Simulation summary

A complex of Ge at the Ga position and Be at the Ga position (GeGa–BeGa) in monoclinic gallium oxide (charge 0, on the Ga site with 4 O at 1.84 to 1.87 Å, atom: Be with 4 O at 1.64 to 1.78 Å, part of the defect) was studied in r2SCAN ΔSCF (remark: such values missed their lab check, which had only other elements; functionals differ on Be's initial-state shifts), where its initial-state contribution to the Be 1s core-level shift relative to substitutional Be on the Ga site in charge state -1 equals 0.59 eV and its final-state relaxation contribution to the Be 1s BE shift (reference: Be on the Ga sublattice at charge -1) equals -0.02 eV.